Compound  Symmetry  System  Theory  Remark  Result
PdRh  P-6m2, No. 187  -  PET-OMat-S (machine-learned potential)  -  V/N 15 Å³ per atom
Al2BiLaO6  R3, No. 146  -  HSE  -  calculated smallest valence-to-conduction band gap at the same k-point 4.732 eV
NbPd2Pt  P4/mmm, No. 123  -  r2SCAN+SOC  -  density of states within about 0.2 eV of the Fermi energy 1.304 states/eV per atom
BaCl6LaNa  P3, No. 143  -  DD-RSH-CAM  -  calculated VBM–CBM gap 7.9 eV
LaAgAu3  Imm2  -  mBEEF  -  V/N 21 Å³ per atom
Au3SF2  Immm  +1.6% uniaxial strain along [100]  rVV10  -  density of states within about 0.2 eV of the Fermi energy 0.279 states/eV per atom; total energy per atom referenced to zero strain 0.795 meV/atom; uniaxial stress σ (positive in tension) 0.955 GPa
AlN3Sc2  Immm, No. 71  at 5 GPa  GGA-PBEsol  -  maximum distance from N to its first-shell neighbors 2.219 Å; ΔV/V -2.131 %
ordered SrSe0.25Te0.75  Cmmm, No. 65  on the lattice of Ba4SeTe3  CAM-B3LYP  -  lowest optical phonon frequency at Γ (imaginary shown as negative) 40.88 1/cm
GeNbTa  Fmmm, No. 69  -  OFR2  -  density of states within about 0.2 eV of the Fermi energy 0.636 states/eV per atom
ordered Sc0.25Ga0.5Al0.25N  P-42m, No. 111  -1.6% biaxial strain in the (100) plane  GGA-PBEsol  -  V/N 12 Å³ per atom
GePdTe  Pmn21, No. 31  -  HISS+SOC  -  V/N 21 Å³ per atom
Sr4Al6O12Te  I-43m  -  MGGAC  -  calculated VBM–CBM gap 3.9 eV
HfPSiZr  R3m, No. 160  on the lattice of HfZrAsP  LAK  -  density of states within about 0.2 eV of the Fermi energy 0.602 states/eV per atom; mean Fermi speed 3.217 10⁵ m/s
Pb3Se2Sn2Te3  R3m, No. 160  -  TM  doubtful: it includes the strain energy of another functional's geometry  ΔHf -0.4 eV/atom
Fe2InPb  Imm2, No. 44  -  r²SCAN  -  mean separation ⟨d⟩ between lead and its 6 closest neighbors 2.730 Å
Au2CuSbSe4  I-42m, No. 121  -  HSE  -  ΔHf -0.1 eV/atom